## hexagonal HfTaAlC (P6_3mc, No. 186)
DFT (r2SCAN) results
shear modulus: 127 GPa
Young's modulus (Y): 308 GPa

## Ti5Al2C3 MAX phase
DFT (r2SCAN) results
shear modulus: 132 GPa
Young's modulus (Y): 310 GPa

## monoclinic Zr2PdGe (P2_1/m, No. 11)
r2SCAN+rVV10 results
shear modulus: 50 GPa
Young's modulus (Y): 135 GPa

## rhombohedral Mg2MnWO6 (R3, No. 146)
r2SCAN+rVV10 results
shear modulus: 72 GPa
Young's modulus (Y): 185 GPa

## cubic Sc3InO (Pm-3m, No. 221)
r2SCAN+rVV10 results
shear modulus: 70 GPa
Young's modulus (Y): 174 GPa

## orthorhombic Zr5Ge4 (Pnma, No. 62)
DFT (r2SCAN) results
shear modulus: 75 GPa
Young's modulus (Y): 188 GPa

## LaTa2Ge2 (I4/mmm)
r2SCAN+rVV10 results
shear modulus: 62 GPa
Young's modulus (Y): 160 GPa

## Sc8C2N3 (C2/m)
DFT (r2SCAN) results
shear modulus: 89 GPa
Young's modulus (Y): 216 GPa

## cubic Hf3NbO (Pm-3m, No. 221)
DFT (r2SCAN) results
shear modulus: 81 GPa
Young's modulus (Y): 207 GPa

## Mg3Hg12TiS16 (I-43m)
r2SCAN+rVV10 results
shear modulus: 12 GPa
Young's modulus (Y): 35 GPa

## orthorhombic YPd3Al2 (Imma, No. 74)
r2SCAN+rVV10 results
shear modulus: 60 GPa
Young's modulus (Y): 155 GPa

## hexagonal Ti2InC (P6_3/mmc, No. 194)
DFT (r2SCAN) results
shear modulus: 107 GPa
Young's modulus (Y): 254 GPa